DFT results

| Formula | Symmetry | System | Method | Electron work function [eV] |
|---|---|---|---|---|
| LaIr2Si2 | I4/mmm | (105) surface | r²SCAN+rVV10 | 3.57 |